Cu₂ZrSe₃ (No. 12)
functional: DFT (r2SCAN)
wavenumber of the lowest-lying optical phonon at the Brillouin zone centre (negative if imaginary): 45.78 cm^-1
average lattice thermal conductivity at room temperature: 1.442 W/mK
average κ_L at room temperature (isotopically pure): 1.447 W/mK

GeSnO₄ (No. 14)
functional: DFT (PBEsol)
wavenumber of the lowest-lying optical phonon at the Brillouin zone centre (negative if imaginary): 129.0 cm^-1
average lattice thermal conductivity at room temperature: 17.71 W/mK
average κ_L at room temperature (isotopically pure): 18.28 W/mK

NiAs-type palladium monotelluride, -2.25% uniaxial strain along [0001], other dimensions held
functional: hybrid DFT (HSE06)
wavenumber of the lowest-lying optical phonon at the Brillouin zone centre (negative if imaginary): 76.50 cm^-1

Zn4AlGa3O10 (Fmm2)
functional: DFT (r2SCAN)
wavenumber of the lowest-lying optical phonon at the Brillouin zone centre (negative if imaginary): -275.5 cm^-1
one-third of the trace of the high-frequency dielectric tensor: 4.143
orientationally averaged refractive index in the long-wavelength limit: 2.035